Relaxed structures from a DFT study of Si on Te's site in Mg3CdTe4 (P-43m)

They can include metastable forms and reference structures, such as a clean host or a free molecule. Learned potentials proposed many of the starting structures, and made any amorphous part.

A periodic cell (Cd6Mg18SiTe23, charge +4), relaxed in HSE06 with forces of up to 0.12 eV/Å left:
48
Lattice="6.4584 -6.4584 6.4584 6.4584 -6.4584 -6.4584 6.4584 12.9167 0" pbc="T T T"
Te 11.21 4.808 -4.778
Te 11.212 -1.775 -4.712
Si 9.6 -3.553 -3.53
Mg 9.69 0.168 -3.276
Mg 9.555 6.437 -3.273
Mg 12.862 3.216 -3.25
Mg 9.918 -6.772 -3.019
Mg 5.9 -2.946 -2.946
Te 8.274 -1.91 -1.938
Te 11.272 -4.707 -1.755
Te 4.792 1.513 -1.753
Te 17.663 1.692 -1.666
Te 14.461 4.838 -1.668
Te 14.575 -1.604 -1.614
Te 11.279 1.627 -1.639
Te 8.047 4.742 -1.65
Te 11.151 7.996 -1.61
Mg 3.493 3.453 -0.382
Cd 6.646 6.657 -0.251
Mg 16.124 -3.212 -0.001
Cd 12.88 -0.022 -0.022
Mg 15.965 3.155 -0.043
Mg 9.738 3.262 -0.045
Cd 12.835 6.411 0.011
Mg 9.547 9.58 0.003
Mg 9.688 -3.276 0.126
Cd 13.077 -6.661 0.205
Cd 6.194 0.253 0.263
Te 11.103 -8.076 1.524
Te 8.015 -4.847 1.575
Te 14.5 -4.784 1.605
Te 4.79 -1.736 1.55
Te 11.262 -1.653 1.621
Te 8.189 1.585 1.561
Te 14.457 1.606 1.627
Te 11.25 4.804 1.652
Te 8.019 8.049 1.689
Mg 9.503 -6.49 3.166
Mg 6.424 -3.31 3.176
Mg 12.866 -3.229 3.199
Mg 9.69 -0.051 3.212
Mg 6.733 3.223 3.197
Mg 12.843 3.172 3.206
Mg 9.676 6.444 3.204
Te 8.005 -1.659 4.76
Te 11.182 1.61 4.827
Te 14.515 4.756 4.804
Cd 12.471 6.082 6.072

A periodic cell (Cd6Mg18SiTe23, charge +3, atomic moments summing to 0.4 μB), relaxed in HSE06 with forces of up to 0.16 eV/Å left:
48
Lattice="6.4584 -6.4584 6.4584 6.4584 -6.4584 -6.4584 6.4584 12.9167 0" pbc="T T T"
Te 11.221 4.805 -4.789
Te 11.207 -1.733 -4.689
Si 9.68 -3.627 -3.621
Mg 9.57 6.45 -3.288
Mg 9.9 -6.672 -3.185
Mg 9.612 0.111 -3.203
Mg 12.871 3.216 -3.238
Mg 5.902 -2.831 -2.855
Te 8.043 -8.034 -1.725
Te 11.241 -4.712 -1.715
Te 8.074 -1.666 -1.699
Te 4.83 1.493 -1.713
Te 17.65 1.687 -1.683
Te 8.077 4.72 -1.677
Te 14.575 -1.602 -1.605
Te 11.259 1.634 -1.644
Te 11.149 8.024 -1.619
Cd 6.637 6.609 -0.276
Mg 3.435 3.203 -0.172
Mg 15.975 3.193 -0.061
Mg 16.114 -3.234 0.009
Cd 6.488 0.006 0.013
Cd 12.856 -0.024 -0.022
Mg 9.705 3.213 0.006
Cd 12.866 6.436 -0.02
Mg 9.576 9.607 0.039
Cd 13.073 -6.657 0.143
Mg 9.608 -3.199 0.054
Te 11.111 -8.065 1.527
Te 4.843 -1.707 1.53
Te 8.016 -4.825 1.574
Te 14.487 -4.799 1.608
Te 11.236 -1.652 1.617
Te 8.133 1.579 1.621
Te 14.461 1.618 1.605
Te 11.26 4.821 1.621
Te 8.001 8.04 1.665
Mg 9.543 -6.438 3.164
Mg 6.426 -3.279 3.187
Mg 12.829 -3.244 3.201
Mg 9.666 -0.072 3.239
Mg 6.68 3.228 3.227
Mg 12.846 3.188 3.192
Mg 9.662 6.438 3.183
Te 8.084 -1.759 4.839
Te 11.192 1.614 4.814
Te 14.538 4.766 4.79
Cd 12.473 6.078 6.045

A periodic cell (Cd6Mg18SiTe23, charge +2), relaxed in HSE06:
48
Lattice="6.4584 -6.4584 6.4584 6.4584 -6.4584 -6.4584 6.4584 12.9167 0" pbc="T T T"
Si 5.931 -5.407 -5.408
Te 8.215 1.781 -4.772
Te 11.27 5.16 -4.829
Te 11.312 -1.571 -4.718
Mg 6.033 -3.382 -3.411
Mg 12.842 3.35 -3.262
Mg 9.613 0.003 -3.16
Mg 9.512 6.498 -3.098
Mg 10.141 -6.799 -2.788
Te 2.069 -2.003 -1.99
Te 7.961 -1.85 -1.858
Te 11.243 1.712 -1.67
Te 8.023 -8.023 -1.64
Te 11.341 -4.708 -1.599
Te 14.494 -1.616 -1.636
Te 4.884 1.555 -1.601
Te 7.981 4.826 -1.55
Te 11.289 7.939 -1.537
Te 11.31 -11.277 -1.328
Mg 3.688 3.641 -0.342
Cd 1.184 -0.223 -0.209
Cd 6.604 -0.136 -0.056
Cd 13.091 -6.251 0.016
Mg 9.599 -3.175 -0.023
Mg 16.181 -3.068 -0.031
Cd 12.847 0.035 -0.04
Mg 9.682 3.281 0.012
Mg 16.007 3.322 0.052
Cd 6.506 6.547 0.127
Mg 9.808 9.548 0.087
Cd 6.495 -6.473 0.166
Te 11.327 -7.962 1.423
Te 11.241 -1.625 1.608
Te 8.131 1.582 1.579
Te 14.495 1.628 1.621
Te 8.108 -4.78 1.706
Te 4.915 -1.697 1.669
Te 11.237 4.859 1.723
Te 8.124 8.173 1.776
Mg 9.832 -6.412 3.096
Mg 12.888 -3.202 3.209
Mg 9.74 0.052 3.23
Mg 6.539 3.199 3.158
Mg 12.825 3.158 3.206
Mg 6.501 -3.283 3.374
Mg 9.689 6.473 3.369
Te 8.113 -1.569 4.838
Te 11.283 1.66 4.926

A periodic cell (Cd6Mg18SiTe23, charge +1, atomic moments summing to 1.1 μB), relaxed in HSE06:
48
Lattice="6.4584 -6.4584 6.4584 6.4584 -6.4584 -6.4584 6.4584 12.9167 0" pbc="T T T"
Si 8.032 -4.883 -4.897
Te 11.291 -1.661 -4.801
Te 8.094 1.641 -4.821
Te 11.28 4.853 -4.797
Mg 9.763 -6.521 -3.187
Mg 6.38 -3.171 -3.192
Mg 9.704 0.013 -3.245
Mg 6.459 3.227 -3.218
Mg 12.905 3.213 -3.238
Mg 9.633 6.473 -3.232
Te 8.056 -8.055 -1.667
Te 11.287 -4.81 -1.666
Te 8.137 -1.683 -1.679
Te 11.276 8.082 -1.654
Te 11.279 -11.23 -1.62
Te 1.649 -1.612 -1.618
Te 14.559 -1.626 -1.624
Te 4.836 1.587 -1.625
Te 11.282 1.632 -1.635
Te 8.096 4.811 -1.625
Mg 3.32 3.274 -0.061
Cd 12.931 -6.435 -0.008
Mg 9.711 -3.245 0.012
Mg 16.147 -3.219 0.002
Cd 6.52 -0.034 -0.024
Cd 12.913 0.003 0.006
Mg 9.7 3.225 0.009
Mg 16.094 3.26 -0.009
Cd 6.468 6.447 -0.002
Cd 12.897 6.471 0.017
Mg 9.681 9.671 0.001
Te 11.279 -8.086 1.597
Te 8.093 -4.821 1.63
Te 4.83 -1.633 1.6
Te 11.291 -1.647 1.64
Te 8.123 1.596 1.633
Te 14.524 1.67 1.638
Te 11.276 4.84 1.646
Te 8.095 8.089 1.639
Mg 9.686 -6.455 3.213
Mg 6.468 -3.223 3.216
Mg 9.715 -0.02 3.248
Mg 6.516 3.218 3.22
Mg 12.886 3.244 3.25
Mg 9.688 6.464 3.244
Te 8.086 -1.657 4.845
Te 11.281 1.632 4.849
Cd 12.843 6.419 6.402

A periodic cell (Cd6Mg18SiTe23, atomic moments summing to 0.7 μB), relaxed in HSE06:
48
Lattice="6.4584 -6.4584 6.4584 6.4584 -6.4584 -6.4584 6.4584 12.9167 0" pbc="T T T"
Cd 6.362 -6.244 -6.259
Si 8.104 -4.897 -4.908
Te 11.347 -1.624 -4.793
Te 8.094 1.608 -4.815
Te 11.223 4.818 -4.821
Mg 9.793 -6.338 -3.312
Mg 6.392 -3.315 -3.323
Mg 12.91 3.263 -3.253
Mg 9.707 -0.015 -3.228
Mg 6.455 3.211 -3.231
Mg 9.641 6.455 -3.239
Te 8.1 -7.975 -1.741
Te 8.103 -1.742 -1.733
Te 17.68 1.662 -1.65
Te 11.352 -4.816 -1.615
Te 14.569 -1.626 -1.63
Te 4.843 1.587 -1.633
Te 11.298 1.636 -1.645
Te 8.087 4.801 -1.627
Te 11.24 8.097 -1.647
Te 1.542 -1.527 -1.537
Cd 6.515 -0.073 -0.064
Mg 16.075 3.281 -0.069
Cd 12.942 -6.513 0.01
Cd 6.453 -6.438 -0.023
Mg 9.697 -3.253 -0.01
Mg 16.134 -3.251 -0.006
Mg 3.201 -3.167 -0.023
Cd 12.923 0.009 0.009
Mg 9.7 3.208 0.005
Cd 6.478 6.479 -0.017
Mg 3.345 3.145 0.125
Te 11.235 -8.107 1.613
Te 8.093 -4.827 1.634
Te 4.863 -1.637 1.618
Te 11.282 -1.65 1.628
Te 8.117 1.569 1.622
Te 14.531 1.687 1.637
Te 11.287 4.831 1.619
Te 8.1 8.12 1.62
Mg 6.524 3.214 3.225
Mg 9.681 6.462 3.204
Mg 9.646 -6.484 3.261
Mg 6.465 -3.243 3.257
Mg 9.683 -0.061 3.266
Mg 12.916 3.283 3.273
Te 11.274 1.625 4.812
Te 8.143 -1.74 4.912

A periodic cell (Cd6Mg18SiTe23, charge -1, atomic moments summing to 0.3 μB), relaxed in HSE06:
48
Lattice="6.4584 -6.4584 6.4584 6.4584 -6.4584 -6.4584 6.4584 12.9167 0" pbc="T T T"
Cd 6.632 -6.292 -6.241
Te 11.268 4.819 -4.865
Si 7.951 -4.745 -4.755
Te 11.314 -1.636 -4.813
Te 8.077 1.609 -4.836
Mg 9.709 -6.247 -3.504
Mg 6.463 -3.252 -3.314
Mg 9.71 6.461 -3.259
Mg 12.933 -3.22 -3.202
Mg 9.69 -0.01 -3.232
Mg 6.449 3.209 -3.228
Mg 12.91 3.287 -3.239
Te 8.15 -7.973 -1.774
Te 11.307 -4.848 -1.648
Te 8.097 -1.642 -1.649
Te 14.577 -1.625 -1.632
Te 4.826 1.61 -1.626
Te 11.289 1.644 -1.642
Te 17.749 1.59 -1.611
Te 8.099 4.816 -1.649
Te 11.245 8.126 -1.637
Mg 9.676 -9.638 -0.103
Cd 6.476 -6.443 -0.077
Cd 12.911 -6.529 -0.012
Mg 9.686 -3.254 -0.029
Mg 16.148 -3.25 0.002
Mg 3.196 -3.196 -0.011
Cd 6.482 -0.026 -0.007
Cd 12.92 0.005 0.004
Mg 9.677 3.208 0.011
Cd 6.467 6.463 -0.01
Mg 3.258 3.001 0.236
Te 11.206 -8.073 1.63
Te 8.077 -4.818 1.626
Te 4.854 -1.656 1.635
Te 11.275 -1.651 1.628
Te 14.569 1.662 1.597
Te 11.298 4.83 1.59
Te 8.085 8.103 1.646
Te 8.1 1.606 1.673
Mg 12.918 3.227 3.21
Mg 9.717 6.471 3.212
Mg 9.629 -6.474 3.257
Mg 6.451 -3.255 3.279
Mg 9.647 -0.09 3.285
Te 11.268 1.61 4.796
Te 14.473 4.832 4.843
Te 8.15 -1.775 4.942

A periodic cell (Cd6Mg18SiTe23, charge -2), relaxed in HSE06:
48
Lattice="6.4584 -6.4584 6.4584 6.4584 -6.4584 -6.4584 6.4584 12.9167 0" pbc="T T T"
Cd 6.774 -6.169 -6.173
Te 11.299 4.835 -4.876
Te 8.109 1.611 -4.838
Si 8.19 -4.726 -4.714
Mg 9.537 -6.343 -3.359
Mg 6.579 -3.371 -3.361
Mg 12.853 -3.237 -3.23
Mg 9.678 -0.055 -3.229
Mg 12.889 3.27 -3.238
Mg 9.745 6.437 -3.242
Te 14.55 -1.652 -1.661
Te 4.812 1.657 -1.66
Te 8.09 4.828 -1.655
Te 11.287 -4.862 -1.616
Te 8.058 -1.625 -1.614
Te 11.272 1.622 -1.641
Te 14.57 4.787 -1.625
Te 11.261 8.112 -1.625
Cd 6.473 -6.453 -0.053
Mg 9.736 -9.714 -0.023
Cd 12.907 -6.517 -0.005
Mg 3.218 -3.182 -0.021
Mg 9.672 -3.245 -0.037
Mg 16.162 -3.228 0.006
Cd 6.404 -0.003 -0.007
Cd 12.934 -0.005 -0.013
Mg 9.676 3.23 -0.011
Cd 6.456 6.468 0.011
Mg 3.068 3.077 0.109
Te 8.088 -4.829 1.633
Te 11.284 -1.641 1.616
Te 14.566 1.615 1.633
Te 8.073 1.653 1.627
Te 4.82 4.825 1.593
Te 11.278 4.823 1.615
Te 8.087 8.115 1.636
Te 11.268 -8.109 1.658
Te 4.814 -1.639 1.658
Mg 9.674 -6.487 3.243
Mg 12.921 -3.257 3.211
Mg 6.426 -3.247 3.242
Mg 9.663 -0.005 3.204
Mg 12.942 3.243 3.218
Mg 9.699 6.483 3.227
Te 8.11 -1.642 4.793
Te 11.28 1.63 4.791
Te 14.501 4.839 4.831
Te 11.309 8.03 4.838

A periodic cell (Cd6Mg18SiTe23, charge +1, atomic moments summing to 0.4 μB), relaxed in HSE06:
48
Lattice="6.4584 -6.4584 6.4584 6.4584 -6.4584 -6.4584 6.4584 12.9167 0" pbc="T T T"
Si 5.724 -5.465 -5.479
Te 11.291 5.072 -4.891
Te 11.344 -1.63 -4.754
Te 8.17 1.696 -4.828
Mg 6.031 -3.424 -3.443
Mg 9.913 -6.42 -3.329
Mg 12.906 3.332 -3.262
Mg 9.638 -0.044 -3.214
Mg 9.557 6.498 -3.194
Te 7.992 -1.9 -1.894
Te 8.096 -7.914 -1.785
Te 11.354 -4.802 -1.653
Te 4.933 1.53 -1.662
Te 11.249 1.696 -1.702
Te 14.516 -1.589 -1.61
Te 8.041 4.812 -1.605
Te 1.642 -1.535 -1.513
Te 11.195 8.012 -1.549
Te 17.771 1.591 -1.41
Mg 9.575 -9.561 -0.076
Mg 9.649 -3.244 -0.072
Mg 16.165 -3.151 -0.057
Cd 6.574 -0.193 -0.089
Cd 6.485 -6.454 0.048
Cd 13.026 -6.414 -0.018
Mg 3.222 -3.214 0.019
Cd 12.862 0.092 0.004
Mg 9.676 3.225 0.018
Mg 3.498 3.145 0.057
Cd 6.495 6.497 0.057
Cd 1.911 0.545 0.57
Te 11.224 -7.99 1.502
Te 11.25 -1.64 1.578
Te 8.125 1.519 1.606
Te 14.514 1.74 1.629
Te 8.126 -4.828 1.659
Te 4.958 -1.762 1.669
Te 11.282 4.838 1.662
Te 8.125 8.134 1.718
Mg 9.687 -6.5 3.245
Mg 12.909 -3.212 3.181
Mg 6.558 3.197 3.202
Mg 9.725 -0.05 3.279
Mg 12.917 3.302 3.311
Mg 9.697 6.434 3.289
Mg 6.572 -3.299 3.367
Te 11.303 1.646 4.86
Te 8.21 -1.746 4.971

A periodic cell (Cd6Mg18SiTe23, charge +4), relaxed in DD-RSH-CAM:
48
Lattice="6.4584 -6.4584 6.4584 6.4584 -6.4584 -6.4584 6.4584 12.9167 0" pbc="T T T"
Te 11.176 4.796 -4.769
Te 11.201 -1.798 -4.695
Si 9.596 -3.587 -3.548
Mg 9.68 0.173 -3.281
Mg 12.848 3.231 -3.25
Mg 9.543 6.439 -3.261
Mg 9.93 -6.777 -3.012
Mg 5.892 -2.954 -2.94
Te 8.279 -1.935 -1.955
Te 11.281 -4.709 -1.754
Te 4.836 1.493 -1.749
Te 11.236 1.667 -1.653
Te 17.661 1.667 -1.659
Te 14.479 4.823 -1.676
Te 14.543 -1.57 -1.597
Te 8.005 4.778 -1.636
Te 11.148 7.996 -1.602
Mg 3.539 3.438 -0.399
Cd 6.606 6.721 -0.232
Mg 16.078 -3.199 0.003
Cd 12.838 0.046 -0.009
Mg 15.979 3.15 -0.039
Mg 9.704 3.294 -0.047
Cd 12.884 6.421 0.002
Mg 9.547 9.578 0.006
Mg 9.706 -3.274 0.129
Cd 13.101 -6.709 0.165
Cd 6.24 0.178 0.259
Te 11.11 -8.082 1.528
Te 8.045 -4.839 1.583
Te 14.484 -4.806 1.59
Te 4.792 -1.764 1.574
Te 11.264 -1.651 1.629
Te 8.187 1.594 1.568
Te 14.461 1.627 1.643
Te 11.241 4.827 1.636
Te 8.017 8.073 1.704
Mg 9.529 -6.483 3.17
Mg 6.425 -3.343 3.189
Mg 12.882 -3.232 3.192
Mg 9.698 -0.04 3.204
Mg 6.75 3.233 3.211
Mg 12.829 3.197 3.19
Mg 9.659 6.442 3.205
Te 8.049 -1.696 4.73
Te 11.151 1.658 4.81
Te 14.535 4.745 4.786
Cd 12.475 6.03 6.074

A periodic cell (Cd6Mg18SiTe23, charge +3, atomic moments summing to 0.4 μB), relaxed in DD-RSH-CAM:
48
Lattice="6.4584 -6.4584 6.4584 6.4584 -6.4584 -6.4584 6.4584 12.9167 0" pbc="T T T"
Te 11.191 4.807 -4.759
Te 11.204 -1.724 -4.685
Si 9.695 -3.694 -3.665
Mg 9.545 6.478 -3.267
Mg 9.92 -6.689 -3.185
Mg 9.612 0.137 -3.207
Mg 12.871 3.226 -3.229
Mg 5.944 -2.863 -2.883
Te 8.064 -8.038 -1.726
Te 11.258 -4.722 -1.732
Te 8.098 -1.671 -1.707
Te 4.867 1.481 -1.709
Te 17.665 1.674 -1.664
Te 8.036 4.764 -1.66
Te 14.556 -1.571 -1.606
Te 11.229 1.676 -1.637
Te 11.167 8.027 -1.623
Mg 3.49 3.217 -0.195
Cd 6.482 6.593 -0.25
Mg 15.98 3.179 -0.058
Mg 9.633 -3.209 0.049
Mg 16.083 -3.2 0.014
Cd 6.506 -0.051 0.022
Cd 12.784 -0.027 -0.013
Mg 9.683 3.269 0.01
Cd 12.9 6.448 -0.008
Mg 9.568 9.576 0.045
Cd 13.097 -6.723 0.133
Te 11.115 -8.084 1.536
Te 4.845 -1.752 1.547
Te 8.054 -4.82 1.589
Te 14.482 -4.81 1.584
Te 11.223 -1.669 1.65
Te 8.124 1.596 1.604
Te 14.446 1.62 1.593
Te 11.255 4.853 1.635
Te 7.953 8.035 1.65
Mg 9.573 -6.43 3.179
Mg 6.442 -3.306 3.201
Mg 12.861 -3.253 3.2
Mg 9.662 -0.027 3.222
Mg 6.688 3.241 3.222
Mg 12.864 3.215 3.173
Mg 9.642 6.476 3.183
Te 8.131 -1.775 4.811
Te 11.157 1.686 4.787
Te 14.566 4.758 4.788
Cd 12.474 6.025 6.055

A periodic cell (Cd6Mg18SiTe23, charge +2), relaxed in DD-RSH-CAM:
48
Lattice="6.4584 -6.4584 6.4584 6.4584 -6.4584 -6.4584 6.4584 12.9167 0" pbc="T T T"
Si 5.905 -5.419 -5.399
Te 8.22 1.787 -4.776
Te 11.245 5.162 -4.822
Te 11.308 -1.579 -4.718
Mg 6.023 -3.395 -3.408
Mg 12.839 3.361 -3.258
Mg 9.617 0.011 -3.172
Mg 9.512 6.505 -3.089
Mg 10.136 -6.807 -2.796
Te 2.07 -1.991 -1.977
Te 7.992 -1.88 -1.892
Te 11.225 1.733 -1.678
Te 8.02 -8.017 -1.632
Te 11.35 -4.717 -1.614
Te 14.477 -1.595 -1.632
Te 4.899 1.555 -1.618
Te 7.979 4.818 -1.57
Te 11.292 7.934 -1.524
Te 11.312 -11.278 -1.319
Mg 3.714 3.638 -0.351
Cd 1.203 -0.252 -0.146
Cd 6.609 -0.194 -0.097
Cd 13.117 -6.268 0.001
Mg 9.622 -3.18 -0.032
Mg 16.16 -3.057 -0.042
Cd 12.855 0.093 -0.018
Mg 9.656 3.278 0.01
Mg 16.016 3.33 0.047
Cd 6.513 6.523 0.121
Mg 9.803 9.54 0.089
Cd 12.94 6.43 0.217
Te 11.332 -7.963 1.431
Te 11.242 -1.611 1.604
Te 8.106 1.576 1.562
Te 14.509 1.66 1.645
Te 8.123 -4.77 1.705
Te 4.918 -1.716 1.676
Te 11.202 4.846 1.74
Te 8.115 8.183 1.776
Mg 9.832 -6.407 3.095
Mg 12.891 -3.2 3.19
Mg 9.735 0.072 3.212
Mg 6.548 3.207 3.155
Mg 12.821 3.178 3.22
Mg 6.512 -3.29 3.378
Mg 9.671 6.482 3.374
Te 8.144 -1.58 4.82
Te 11.275 1.669 4.925

A periodic cell (Cd6Mg18SiTe23, charge +1, atomic moments summing to 1.1 μB), relaxed in DD-RSH-CAM:
48
Lattice="6.4584 -6.4584 6.4584 6.4584 -6.4584 -6.4584 6.4584 12.9167 0" pbc="T T T"
Si 8.102 -4.836 -4.84
Te 11.29 -1.649 -4.801
Te 8.096 1.639 -4.824
Te 11.262 4.851 -4.801
Mg 6.356 -3.157 -3.15
Mg 9.688 0.009 -3.248
Mg 6.467 3.232 -3.227
Mg 12.893 3.227 -3.247
Mg 9.623 6.466 -3.233
Mg 9.804 -6.553 -3.145
Te 8.153 -1.704 -1.682
Te 11.238 1.672 -1.659
Te 14.529 4.832 -1.666
Te 11.266 8.067 -1.654
Te 11.29 -11.259 -1.614
Te 11.317 -4.829 -1.649
Te 1.662 -1.621 -1.624
Te 14.526 -1.599 -1.623
Te 4.86 1.573 -1.637
Te 8.058 4.842 -1.621
Mg 3.376 3.293 -0.099
Cd 12.972 -6.505 0
Mg 9.73 -3.253 0.009
Mg 16.11 -3.195 0
Cd 6.518 -0.084 -0.012
Cd 12.874 0.079 -0.001
Mg 9.66 3.248 0.001
Mg 16.11 3.233 -0.008
Cd 6.421 6.53 -0.005
Cd 12.91 6.454 0.01
Mg 9.675 9.654 -0.006
Te 11.273 -8.108 1.607
Te 8.113 -4.83 1.622
Te 4.826 -1.674 1.615
Te 11.294 -1.642 1.634
Te 8.109 1.602 1.626
Te 11.257 4.835 1.64
Te 14.527 1.682 1.651
Te 8.092 8.104 1.653
Mg 9.693 -6.456 3.212
Mg 6.473 -3.265 3.215
Mg 9.712 -0.012 3.221
Mg 6.51 3.221 3.22
Mg 12.883 3.26 3.239
Mg 9.679 6.459 3.244
Te 8.115 -1.685 4.807
Te 11.238 1.677 4.819
Cd 12.888 6.416 6.442

A periodic cell (Cd6Mg18SiTe23, atomic moments summing to 0.8 μB), relaxed in DD-RSH-CAM with forces of up to 0.11 eV/Å left:
48
Lattice="6.4584 -6.4584 6.4584 6.4584 -6.4584 -6.4584 6.4584 12.9167 0" pbc="T T T"
Cd 6.36 -6.25 -6.31
Si 8.115 -4.906 -4.915
Te 11.349 -1.627 -4.79
Te 8.092 1.602 -4.82
Te 11.214 4.826 -4.826
Mg 9.806 -6.334 -3.311
Mg 6.395 -3.336 -3.324
Mg 12.909 3.286 -3.257
Mg 9.705 -0.019 -3.238
Mg 6.458 3.21 -3.23
Mg 9.631 6.45 -3.232
Te 8.107 -7.972 -1.743
Te 8.124 -1.77 -1.736
Te 11.261 1.68 -1.669
Te 17.663 1.672 -1.669
Te 11.376 -4.832 -1.62
Te 14.542 -1.602 -1.624
Te 1.563 -1.536 -1.552
Te 4.879 1.563 -1.626
Te 8.053 4.829 -1.618
Te 11.24 8.087 -1.643
Mg 16.078 3.285 -0.07
Cd 12.964 -6.565 -0.005
Cd 6.454 -6.452 0.009
Mg 9.731 -3.271 -0.01
Mg 3.204 -3.174 -0.023
Mg 16.105 -3.229 -0.004
Cd 6.527 -0.132 -0.019
Cd 12.885 0.084 0
Mg 9.667 3.229 0.003
Cd 6.431 6.543 -0.006
Mg 3.381 3.119 0.124
Te 11.238 -8.123 1.623
Te 8.117 -4.827 1.639
Te 4.853 -1.668 1.644
Te 11.29 -1.645 1.625
Te 8.121 1.572 1.63
Te 14.535 1.706 1.647
Te 11.264 4.823 1.629
Te 8.099 8.137 1.633
Mg 6.528 3.216 3.228
Mg 9.666 6.457 3.208
Mg 9.667 -6.476 3.265
Mg 6.476 -3.262 3.257
Mg 9.688 -0.063 3.256
Mg 12.913 3.298 3.27
Te 11.24 1.664 4.794
Te 8.179 -1.776 4.897

A periodic cell (Cd6Mg18SiTe23, charge -1, atomic moments summing to 0.4 μB), relaxed in DD-RSH-CAM with forces of up to 0.12 eV/Å left:
48
Lattice="6.4584 -6.4584 6.4584 6.4584 -6.4584 -6.4584 6.4584 12.9167 0" pbc="T T T"
Cd 6.582 -6.307 -6.242
Si 7.969 -4.76 -4.771
Te 11.324 -1.632 -4.811
Te 8.092 1.616 -4.827
Te 11.235 4.804 -4.845
Mg 9.722 -6.249 -3.488
Mg 6.473 -3.279 -3.32
Mg 9.691 6.46 -3.253
Mg 12.941 -3.223 -3.206
Mg 9.696 -0.015 -3.241
Mg 6.452 3.208 -3.226
Mg 12.911 3.301 -3.242
Te 8.142 -7.973 -1.761
Te 8.132 -1.675 -1.659
Te 11.254 1.685 -1.666
Te 11.343 -4.865 -1.646
Te 14.545 -1.602 -1.63
Te 4.856 1.585 -1.622
Te 8.066 4.842 -1.643
Te 11.247 8.108 -1.635
Mg 9.676 -9.636 -0.101
Cd 12.964 -6.568 0.001
Cd 6.463 -6.458 -0.021
Mg 9.725 -3.273 -0.031
Mg 3.202 -3.202 -0.02
Mg 16.117 -3.228 -0.005
Cd 6.506 -0.094 -0.002
Cd 12.881 0.078 -0.007
Mg 9.646 3.23 0.002
Cd 6.429 6.537 -0.008
Mg 3.292 2.989 0.23
Te 11.217 -8.088 1.631
Te 8.103 -4.815 1.632
Te 4.846 -1.674 1.643
Te 11.285 -1.647 1.625
Te 14.563 1.681 1.604
Te 11.264 4.815 1.612
Te 8.106 1.602 1.665
Te 8.089 8.122 1.651
Mg 12.916 3.246 3.213
Mg 9.698 6.467 3.219
Mg 9.652 -6.471 3.256
Mg 6.457 -3.269 3.272
Mg 9.658 -0.087 3.268
Te 11.236 1.648 4.778
Te 14.491 4.835 4.837
Te 11.271 8.062 4.827
Te 8.18 -1.798 4.915

A periodic cell (Cd6Mg18SiTe23, charge -2), relaxed in DD-RSH-CAM with forces of up to 0.13 eV/Å left:
48
Lattice="6.4584 -6.4584 6.4584 6.4584 -6.4584 -6.4584 6.4584 12.9167 0" pbc="T T T"
Cd 6.758 -6.175 -6.14
Te 11.269 4.825 -4.868
Te 8.114 1.618 -4.83
Si 8.21 -4.723 -4.712
Mg 9.552 -6.338 -3.353
Mg 6.578 -3.393 -3.364
Mg 12.852 -3.236 -3.23
Mg 9.681 -0.055 -3.242
Mg 12.889 3.289 -3.241
Mg 9.728 6.434 -3.237
Te 14.514 -1.625 -1.653
Te 4.846 1.625 -1.655
Te 11.235 1.665 -1.666
Te 8.063 4.847 -1.655
Te 11.322 -4.885 -1.61
Te 8.1 -1.666 -1.637
Te 14.564 4.795 -1.618
Te 11.258 8.098 -1.621
Mg 9.734 -9.714 -0.028
Cd 12.963 -6.567 0
Mg 9.709 -3.267 -0.04
Mg 3.218 -3.184 -0.026
Mg 16.126 -3.209 -0.001
Cd 6.463 -0.068 -0.01
Cd 12.888 0.073 -0.014
Mg 9.641 3.247 -0.015
Cd 6.42 6.54 -0.01
Cd 12.915 6.453 0.002
Mg 3.106 3.058 0.108
Te 8.112 -4.827 1.639
Te 11.286 -1.637 1.612
Te 14.566 1.634 1.64
Te 8.074 1.654 1.63
Te 4.831 4.838 1.59
Te 11.245 4.808 1.63
Te 8.085 8.129 1.641
Te 11.272 -8.125 1.658
Te 4.817 -1.657 1.66
Mg 9.69 -6.486 3.244
Mg 6.428 -3.267 3.237
Mg 12.917 -3.256 3.212
Mg 9.662 -0.008 3.192
Mg 12.941 3.261 3.217
Mg 9.681 6.479 3.234
Te 8.142 -1.681 4.771
Te 11.242 1.672 4.765
Te 14.507 4.845 4.828
Te 11.302 8.026 4.834

A periodic cell (Cd6Mg18SiTe23, charge +1, atomic moments summing to 0.4 μB), relaxed in DD-RSH-CAM:
48
Lattice="6.4584 -6.4584 6.4584 6.4584 -6.4584 -6.4584 6.4584 12.9167 0" pbc="T T T"
Si 5.685 -5.467 -5.476
Te 11.263 5.074 -4.885
Te 11.349 -1.637 -4.756
Te 8.187 1.706 -4.807
Mg 6.029 -3.428 -3.442
Mg 9.94 -6.434 -3.318
Mg 12.903 3.342 -3.263
Mg 9.654 -0.05 -3.217
Mg 9.532 6.498 -3.184
Te 8.032 -1.934 -1.913
Te 8.11 -7.926 -1.788
Te 4.955 1.518 -1.663
Te 11.233 1.718 -1.705
Te 11.369 -4.807 -1.65
Te 14.509 -1.584 -1.615
Te 8.022 4.817 -1.598
Te 11.173 8.021 -1.557
Te 1.672 -1.551 -1.526
Te 17.752 1.593 -1.405
Mg 9.576 -9.551 -0.055
Mg 9.668 -3.263 -0.06
Mg 16.145 -3.14 -0.054
Cd 6.616 -0.24 -0.113
Cd 6.47 -6.455 0.019
Cd 13.068 -6.41 -0.018
Mg 3.227 -3.216 0.043
Cd 12.856 0.118 0.003
Mg 3.527 3.143 0.042
Mg 9.657 3.232 0.026
Cd 6.456 6.536 0.043
Cd 1.888 0.535 0.564
Te 11.241 -7.983 1.507
Te 11.25 -1.64 1.583
Te 8.123 1.515 1.605
Te 14.505 1.756 1.644
Te 8.127 -4.836 1.658
Te 4.975 -1.774 1.679
Te 11.267 4.841 1.662
Te 8.113 8.141 1.723
Mg 9.698 -6.49 3.242
Mg 12.906 -3.211 3.185
Mg 6.559 3.192 3.201
Mg 9.718 -0.054 3.273
Mg 12.908 3.325 3.315
Mg 9.687 6.437 3.286
Mg 6.582 -3.314 3.373
Te 11.271 1.674 4.84
Te 8.231 -1.764 4.964
